r2SCAN+rVV10 run on single Au adatom on bare rutile TiO2(110) (remark: depends on the slab's thickness) finished: nearest O neighbor distance at the minimum-energy binding site = 2.25 Å, height above the topmost atom of the clean surface at the most stable adsorption site = 1.15 Å, Bader charge at the most stable site = 0.04 e, adatom local spin magnetic moment, magnitude, by Hirshfeld analysis at the energetically most favorable site = 0.68 μ_B
PBEsol on HSE06 geometries run on ferroelectric orthorhombic hafnium oxide, nearest-neighbor C_O–v_O pair, charge +3, spin 1/2, on the O site with 3 Hf at a mean 2.10 Å and the O site with 4 Hf at a mean 2.18 Å, about C1 symmetry, nucleus: Hf with 6 O at 2.02 to 2.18 Å, 2.99 Å from the atom with the most spin (remark: the electron may be partly the host's own; the isotropic part lacks core polarization) finished: isotropic component of the ¹⁷⁷Hf hyperfine tensor = 15.9 MHz, ¹⁷⁷Hf anisotropic hyperfine parameter b (A∥ = a + 2b) = 2.68 MHz
HSE06-D3(BJ)//r2SCAN+rVV10 run on clean InAs(001) β2(2×4), reaction SiH4(g) → SiH3* + H* (dissociative adsorption; SiH3 goes to the As atom and H to the In atom) at a threefold atom at the trench's edge and the dimer atom that it bears (bare In and bare As), 2.96 nm² supercell (remark: r2SCAN+rVV10 missed its lab check on barriers) finished: activation energy from the adsorbed state = 1.26 eV, apparent activation energy (TS relative to the separated reactants) = 0.76 eV, reverse activation barrier Ea(rev) = 1.37 eV, overall activation energy, largest rise from any state to a later one = 1.26 eV
PBEsol on rescaled r2SCAN geometries run on beryllium telluride (space group F-43m, no. 216), decohesion between adjacent (100) planes, interlayer spacing 1.42 Å at the cut, Be termination on one face and Te on the other (remark: not checked against measurements) finished: σ_max of the rigid traction–separation curve (estimated at the r²SCAN peak position) = 22.7 GPa